First-principles data

gaseous In(OEt), name: ethoxoindium; ωB97X-D3(BJ); distance between the indium and oxygen atoms 2.018 angstrom
third transition state in the aqueous cleavage of the In-O bond of In(OH)2(H2O)-OGa(OH)2(H2O) (a cluster model of an oxide of In, Ga, Zn or Sn, such as IGZO or ITO) by HF2⁻, 3 further explicit waters, etchant at 1 mol/L, a path on which the metal first binds the new group; at this point: In-O breaks; B3LYP-D4/C-PCM; r(In–O_leaving) 3.331 angstrom; imaginary frequency (absolute value) 64 cm-1
the first transition state in the aqueous cleavage of the In-O bond of InF2(H2O)-OIn(OH)2(H2O) (a cluster model of In2O3) by F⁻, 3 further explicit waters, etchant at 1 mol/L, a path on which the metal first binds the new group; at this point: In-F forms; B3LYP-D4/C-PCM; r(In–O_leaving) 2.181 angstrom; imaginary frequency (absolute value) 92 cm-1; r(In–F, forming) 2.983 angstrom; angle between the incoming and leaving groups at the reaction center 82 deg
first transition state in the aqueous cleavage of the In-O bond of In(OH)2(H2O)-OIn(OH)2(H2O) (a cluster model of In2O3) by NH2OH (by its O), 3 further explicit waters, etchant at 1 mol/L, a path on which the metal first binds the new group; at this point: In-O forms; B3LYP-D4/C-PCM; r(In–O_leaving) 2.123 angstrom; imaginary frequency (absolute value) 91 cm-1; r(In–O, forming) 3.016 angstrom; angle between the incoming and leaving groups at the reaction center 83 deg
gaseous In(hfac)⁺, doublet, cation of: (hexafluoroacetylacetonato)indium; ωB97X-D3(BJ); distance from central In to ligand O 2.623 angstrom; O–In–O interatomic angle 66 deg
second transition state in the aqueous cleavage of the In-O bond of In(OH)2(H2O)-OGa(OH)2(H2O) (a cluster model of an oxide of In, Ga, Zn or Sn, such as IGZO or ITO) by HCl, 3 further explicit waters, etchant at 1 mol/L, its parts already together, a path on which the metal first binds the new group; at this point: In-O breaks; B3LYP-D4/C-PCM; r(In–O_leaving) 2.946 angstrom; imaginary frequency (absolute value) 127 cm-1
second intermediate in the aqueous cleavage of the In-O bond of [In(OH)3-OSi(OH)3]⁻ (a cluster model of a silicate of In) by HF with H3O⁺, 3 further explicit waters, etchant at 1 mol/L, its parts already together, a path on which the metal first binds the new group; at this point: with the bond whole and a new group other than water on the metal; B3LYP-D4/C-PCM; r(In–O_leaving) 2.372 angstrom; internuclear separation R(In–F) of the new bond 2.081 angstrom; ∠(new ligand–central atom–leaving group) 178 deg
transition state in the aqueous cleavage of the In-O bond of [In(OH)3-OSi(OH)3]⁻ (a cluster model of a silicate of In) by water, 3 further explicit waters, in pure water, hydrolysis; at this point: In-O breaks; B3LYP-D4/C-PCM; r(In–O_leaving) 3.097 angstrom; imaginary frequency (absolute value) 54 cm-1
third transition state in the aqueous cleavage of the In-O bond of In(OH)2(H2O)-OZn(OH)(H2O)2 (a cluster model of an oxide of In, Ga, Zn or Sn, such as IGZO or ITO) by H3PO4, 3 further explicit waters, etchant at 1 mol/L, a path on which the metal first binds the new group; at this point: In-O breaks; B3LYP-D4/C-PCM; r(In–O_leaving) 3.286 angstrom; imaginary frequency (absolute value) 42 cm-1
third transition state in the aqueous cleavage of the In-O bond of [In(OH)3-OSi(OH)3]⁻ (a cluster model of a silicate of In) by F⁻, 3 further explicit waters, etchant at 1 mol/L, a path on which the metal first binds the new group; at this point: In-O breaks; B3LYP-D4/C-PCM (remark: continuum solvation is poor at so high a charge); r(In–O_leaving) 3.064 angstrom; imaginary frequency (absolute value) 44 cm-1
the intermediate in the aqueous cleavage of the In-O bond of In(OH)2(H2O)-OSn(OH)3 (a cluster model of an oxide of In, Ga, Zn or Sn, such as IGZO or ITO) by H3PO4, 3 further explicit waters, etchant at 1 mol/L, a path on which the metal first binds the new group; at this point: with the bond whole and a new group other than water on the metal; B3LYP-D4/C-PCM; r(In–O_leaving) 2.167 angstrom
gaseous In(OH)2; PBE0-D3(BJ); interatomic distance between the central indium atom and the oxygen atom of the ligand 2.004 angstrom; IAO atomic charge at the In centre 0.91 e; net atomic charge of the central indium atom by Bader partitioning 1.19 e
first saddle point along the In–O bond-breaking path for In(OH)2(H2O)-OIn(OH)2(H2O) (In2O3 cluster model) + Cl⁻ in water, 3 further explicit waters, etchant at 1 mol/L, a path on which the metal first binds the new group; at this point: In-Cl forms; B3LYP-D4/C-PCM; r(In–O_leaving) 2.146 angstrom; imaginary frequency (absolute value) 63 cm-1; r(In–Cl, forming) 3.101 angstrom; angle between the incoming and leaving groups at the reaction center 69 deg
intermediate in the aqueous cleavage of the In-O bond of In(OH)F(H2O)-OIn(OH)2(H2O) (a cluster model of In2O3) by HF with H3O⁺, 3 further explicit waters, etchant at 1 mol/L, its parts already together, a path on which the metal first binds the new group; at this point: with the bond whole and a new group other than water on the metal; B3LYP-D4/C-PCM; r(In–O_leaving) 2.173 angstrom
first intermediate in the aqueous cleavage of the In-O bond of In(OH)2(H2O)-OGa(OH)2(H2O) (a cluster model of an oxide of In, Ga, Zn or Sn, such as IGZO or ITO) by H2O2 (keeping its O-O bond), 3 further explicit waters, etchant at 1 mol/L, a path on which the metal first binds the new group; at this point: with the bond whole and a new group other than water on the metal; B3LYP-D4/C-PCM; r(In–O_leaving) 2.200 angstrom
the second transition state in the aqueous cleavage of the In-O bond of In(OH)2(H2O)-OIn(OH)2(H2O) (a cluster model of In2O3) by HF2⁻, 3 further explicit waters, etchant at 1 mol/L, a path on which the metal first binds the new group; at this point: In-F forms; B3LYP-D4/C-PCM; r(In–O_leaving) 2.149 angstrom; imaginary frequency (absolute value) 91 cm-1; r(In–F, forming) 2.876 angstrom; angle between the incoming and leaving groups at the reaction center 61 deg
gaseous In(hfac)⁻, doublet, anion of: (hexafluoroacetylacetonato)indium; ωB97X-D3(BJ); distance from central In to ligand O 2.159 angstrom; O–In–O interatomic angle 87 deg
homogeneous gas-phase protolytic reaction between InCl3 and CH3OH producing In(CH3O)Cl2 and HCl; ωB97X-D3(BJ); d(In–O) of the new bond in the first product 1.95 angstrom; In–O Mayer bond order in the first product (new bond) 1.00; q_Hirshfeld(In) in product 1 0.72 e; new H–Cl bond length in the second product 1.28 angstrom; Mayer bond index for the H-Cl bond formed in the second product 0.99